{"formula": "SiC(112̄0) slab", "sg": "R3̄m", "case": "t_film = 13.9 Å", "expt.": "SiC (4H, P63mc): work function = 4.5 eV", "xc": "rev-vdW-DF2", "electron work function [eV]": 5.11}
{"formula": "Ni₂HfSi₂(100) slab", "sg": "I4/mmm", "case": "t_film = 3.7 Å", "xc": "GGA-PBE", "mean density of states in a window of roughly ±0.2 eV centred on E_F [states/eV per atom]": 0.600}
{"formula": "MgCdHgTe3", "sg": "C222", "xc": "PET-MAD-S 1.6+D3(BJ) (machine-learned potential)", "bulk modulus K [GPa]": 40}
{"formula": "In2Ga2PSb3", "sg": "R3m", "xc": "GGA-PBEsol", "lattice parameter along the a axis [Å]": 4.349, "cell length c [Å]": 42.74}
{"formula": "ordered InP₀.₅Sb₀.₅(112̄0) slab", "sg": "P3m1", "case": "t_film = 8.9 Å", "xc": "r²SCAN+rVV10", "remark": "doubtful: it includes the strain energy of another functional's geometry", "surface energy σ [J/m2]": 0.49}
{"formula": "fcc Rh", "case": "neutral boron interstitial, 27-atom host supercell", "xc": "GGA-PBEsol", "mean density of states in a window of roughly ±0.4 eV centred on E_F [states/eV per atom]": 1.319}
{"formula": "ZrTi3N4", "sg": "C2/m", "case": "(010) surface, 4.6 Å film", "xc": "GGA-PBE", "mean density of states in a window of roughly ±0.2 eV centred on E_F [states/eV per atom]": 0.557}
{"formula": "ordered In₀.₇₅Al₀.₁₂₅Ga₀.₁₂₅P₀.₂₅Sb₀.₇₅", "sg": "Imm2", "xc": "PET-MAD-S 1.6+D3(BJ) (machine-learned potential)", "volume per atom [Å3/atom]": 30.5}
{"formula": "ordered AgAl₀.₅Ga₀.₅Te₂", "sg": "I4̄", "xc": "SCAN", "remark": "doubtful: it includes the strain energy of another functional's geometry", "formation enthalpy [eV atom⁻¹]": -0.34}
{"formula": "LaCsSi₄", "sg": "C222₁", "xc": "GGA-PBEsol", "volume per atom [Å3/atom]": 23.8}
{"formula": "ordered In₀.₇₅Ga₀.₂₅Te₀.₂₅Se₀.₇₅", "sg": "P3m1", "case": "neutral selenium vacancy (site 3 of 3), 32-atom host supercell", "xc": "HSE06@PBE", "theoretical largest spacing between adjacent energy levels near the Fermi level [eV]": 0.690, "theoretical gap between the highest occupied and lowest unoccupied levels [eV]": 0.690}
{"formula": "In3GaP4", "sg": "Amm2", "case": "Sn substituting for Ga, under -0.75% of biaxial strain in the (001) plane, 1 in 4", "xc": "GGA-PBEsol", "energy of substitution [eV]": 1.22}